First-principles data

At the r²SCAN+rVV10 level, a C atom (bonded to 3 H and N; one of 2 alike) of intact adsorbed SiH3(NMe2) on Ru(0001), with a quarter layer of O in hcp hollows (2×2) (coverage 0.99 per nm²) (remark: at best metastable, as a reacted form is lower) shows a smallest bonded C–H distance of 1.09 Å, a maximum bond distance r_max(C–H) of 1.10 Å, a C-N bond distance of 1.49 Å and a z coordinate relative to the highest non-hydrogen atom of the slab without adsorbate of 1.9 Å.
At the r²SCAN+rVV10 level, a C atom (in C4H12N2Sn; bonded to 3 H and N; C-N 1.44 Å) of the adsorbed product of the step O-Sn(NMe2)3* + H → O-Sn(NMe2)2* + HNMe2 (earlier: Sn(NMe2)4 binds at O-H and loses NMe2 as HNMe2) on α-cristobalite SiO2(101) with 4.9 single silanols per nm² (coverage 0.61 per nm²) (remark: the product may have lower forms) shows a smallest bonded C–H distance of 1.09 Å, a maximum bond distance r_max(C–H) of 1.10 Å and a z coordinate relative to the highest non-hydrogen atom of the slab without adsorbate of 3.8 Å.
According to r²SCAN+rVV10, a C atom (bonded to 3 H and Ga; one of 3 alike) of intact adsorbed GaMe3 on clean MgO(100) slab (adsorbate coverage of 0.71 per nm²) has a smallest bonded C–H distance of 1.09 Å, a maximum bond distance r_max(C–H) of 1.10 Å, a C-Ga bond distance of 1.99 Å and a z coordinate relative to the highest non-hydrogen atom of the slab without adsorbate of 2.8 Å.
At the r²SCAN+rVV10 level, a C atom (in C3H7Cl2Si; bonded to 3 H and C) of reacted Si(nPr)Cl3 (split into C3H7Cl2Si (on Ti) and Cl (on Ti)) on clean TiN(100) slab (adsorbate coverage of 0.86 per nm²) (remark: other products may be lower) shows a smallest bonded C–H distance of 1.09 Å, a maximum bond distance r_max(C–H) of 1.10 Å, a length of the C–C bond of 1.53 Å and a z coordinate relative to the highest non-hydrogen atom of the slab without adsorbate of 3.3 Å.
At the r²SCAN+rVV10 level, a C atom (bonded to 3 H and O; C-O 1.42 Å; one of 3 alike) of intact adsorbed Ti(OMe)4 on clean RuAl(110) slab (adsorbate coverage of 1.00 per nm²) shows a smallest bonded C–H distance of 1.09 Å, a maximum bond distance r_max(C–H) of 1.10 Å and a z coordinate relative to the highest non-hydrogen atom of the slab without adsorbate of 3.0 Å.
According to r²SCAN+rVV10, a C atom (bonded to 3 H and C) of intact adsorbed EtCOOH on clean (110) surface of molybdenum (adsorbate coverage of 0.89 per nm²) has a smallest bonded C–H distance of 1.09 Å, a maximum bond distance r_max(C–H) of 1.10 Å, a length of the C–C bond of 1.52 Å and a z coordinate relative to the highest non-hydrogen atom of the slab without adsorbate of 3.4 Å.
According to r²SCAN+rVV10, a C atom (bonded to 3 H and N; C-N 1.49 Å) of intact adsorbed SiMe3(NMe2) on bare monoclinic HfO2(-111) (coverage 0.76 per nm²) has a smallest bonded C–H distance of 1.09 Å, a maximum bond distance r_max(C–H) of 1.10 Å and a z coordinate relative to the highest non-hydrogen atom of the slab without adsorbate of 2.3 Å.
According to r²SCAN+rVV10, a C atom (bonded to 3 H and C) of intact adsorbed acetic acid on bare AlN(10-10) (coverage 1.08 per nm²) (remark: at best metastable, as a reacted form is lower) has a smallest bonded C–H distance of 1.09 Å, a maximum bond distance r_max(C–H) of 1.10 Å, a length of the C–C bond of 1.52 Å and a z coordinate relative to the highest non-hydrogen atom of the slab without adsorbate of 2.4 Å.